Sc3Ta2NbC6 (C2/m, no. 12)
functional: DFT (PBEsol)
bulk modulus: 245 GPa

Ta2CoSi2 (Immm, no. 71)
functional: hybrid DFT (HSE06)
bulk modulus: 245 GPa

HfPd4Zn5 (P4/mmm)
functional: DFT (PBEsol)
bulk modulus: 154 GPa

MgAg4Al2 (R-3m)
functional: DFT (PBEsol)
bulk modulus: 75 GPa

Ca2IrPtSn4 (Amm2)
functional: DFT (r2SCAN)
bulk modulus: 77 GPa

YBiSb4O8BrCl (I4mm, no. 107)
functional: SG4
bulk modulus: 80 GPa

Ru3Ge (P6_3/mmc, no. 194)
functional: DFT (PBEsol)
bulk modulus: 279 GPa

MgZnSi2O6 (C2/c, no. 15)
functional: SevenNet-l3i5 (machine-learned potential)
bulk modulus: 87 GPa

Na4AlGaF10 (C2/m, no. 12)
functional: SevenNet-0+D3(BJ) (machine-learned potential)
bulk modulus: 50 GPa

MoIr6Ga (P4/mmm, no. 123)
functional: DFT (PBEsol)
bulk modulus: 334 GPa

Ti6AlSnC2 (Fm-3m, no. 225)
functional: DFT (r2SCAN)
bulk modulus: 161 GPa

LaAg2Al2 (I4/mmm, no. 139)
functional: DFT (PBEsol)
bulk modulus: 84 GPa

Sr3V2O5H2 (Immm)
functional: PET-OMat-S (machine-learned potential)
remark: not the ground state
bulk modulus: 112 GPa

Co5NiGa6 (Cmmm)
functional: PET-OMat-S (machine-learned potential)
bulk modulus: 165 GPa

Nb2IrPd (P4/mmm, no. 123)
functional: DFT (PBEsol)
bulk modulus: 241 GPa

HfCoAl2 (Cmcm)
functional: DFT (PBEsol)
bulk modulus: 146 GPa

HfZr3GaSi (C2, no. 5)
functional: PET-MAD-S 1.6 (machine-learned potential)
bulk modulus: 100 GPa

FeCoNi3 (Cmcm)
functional: MACE-MPA-0 (machine-learned potential)
bulk modulus: 203 GPa

WAlSe4 (C2/m, no. 12)
functional: PET-OMat-S+D3(BJ) (machine-learned potential)
bulk modulus: 66 GPa

Ni2AuIn4 (R-3m)
functional: PET-OMat-S (machine-learned potential)
bulk modulus: 73 GPa

MnP-type MoAs (Pnma, no. 62)
functional: DFT (PBEsol)
bulk modulus: 192 GPa

AgCuIn2Te4 (I-42m)
functional: SOGGA
bulk modulus: 50 GPa

InAl3As2Sb2 (P3m1, no. 156)
functional: DFT (PBEsol)
bulk modulus: 56 GPa

W2Fe3P (P6_3/mmc, no. 194)
functional: SevenNet-0 (machine-learned potential)
bulk modulus: 220 GPa